With r²SCAN, we obtain for Ag$_2$HgSiS$_4$ in Pmn2$_1$ a mean electron mass of 0.20 m_e.